Calculated properties

Task: estimate the r2SCAN on HSE06 geometries result for a pair made of oxygen replacing nitrogen and phosphorus replacing silicon in β-N4Si3 [P63/m, hexagonal] (charge -1, spin 1/2, on the N site with 3 Si at a mean 1.73 Å, about C1 symmetry, nucleus: N with 3 Si at 1.72 to 1.74 Å, 3.03 Å from the atom with the most spin) (remark: this charge is never the stable one; in a test radical the isotropic part was over 25% off the all-electron value).
Answer: a_iso(¹⁴N) 5.94 MHz and ¹⁴N anisotropic hyperfine constant b (A∥ = a + 2b) 1.94 MHz